Calculated properties

| Crystal | Space group | Method | Poisson's ratio ν_H in the Hill approximation | Aggregate compressional wave velocity V_P [km/s] | Aggregate shear-wave velocity V_S [km/s] | Debye characteristic temperature from elastic data [K] | observed |
|---|---|---|---|---|---|---|---|
| fluorite-type BaBr2 | Fm-3m | DFT-PBEsol | 0.335 | 3.058 | 1.524 | 153.4 | - |
| cubic CIn₄N₃ | Pm3̄m, cubic | DFT-PBEsol | 0.264 | 5.932 | 3.359 | 475.4 | - |
| zinc-blende ZnO | - | r2SCAN+rVV10 | 0.383 | 5.976 | 2.604 | 385.8 | ZnO (P63mc): longitudinal speed of sound = 6.4 km/s (300 K), transverse speed of sound = 2945 m/s (single crystal, thickness shear mode); ZnO (hexagonal, P63mc): Poisson's ratio = 0.358 (polycrystal, 293 K); ZnO (wurtzite, P63mc): Debye temperature = 415.8 K (single crystal, 293 K, from elastic constants, ultrasonic pulse) |
| CsCl-type thallium chloride | - | DFT-PBEsol | 0.328 | 2.491 | 1.262 | 140.8 | Poisson's ratio = 0.33, longitudinal speed of sound = 2.276 km/s (CsCl type, 300 K, Hill average from single-crystal constants, ultrasonic pulse), transverse speed of sound = 1.159 km/s (CsCl type, 298 K, Hill average from single-crystal constants, ultrasonic pulse), Debye temperature = 125 K |